Computed values

AlMe2Cl adsorbed on GaAs(110), with one OH on each top Ga and one H on each top As, coverage 0.74 per nm², intact | ωB97M-V//r²SCAN+rVV10 (remark: not checked against measurements; the surface is metastable, as it has a lower form; at best metastable, as a reacted form is lower in r2SCAN+rVV10) | adsorption energy with respect to 1/2 (AlMe2Cl)2(g): -1.24 eV
reaction star-C4* → CCC* + C* on Al/Co-terminated CoAl(110), star-C4: three bare carbon atoms around a fourth | harmonic transition-state theory on r²SCAN+rVV10//rev-vdW-DF2 (remark: the same calculation in rev-vdW-DF2 missed its lab check on barriers; the energy of spin polarization is rev-vdW-DF2's; the program warned about an electronic state; the slab's lower magnetic state isn't used) | log10 k$_{f}$(200 °C) in s⁻¹: 7.1 | log10 k$_{f}$(300 °C) in s⁻¹: 8.2 | log10 k$_{f}$(400 °C) in s⁻¹: 9.0 | log10 of the reverse reaction rate per site in s⁻¹ at unit coverages and 300 °C: -3.8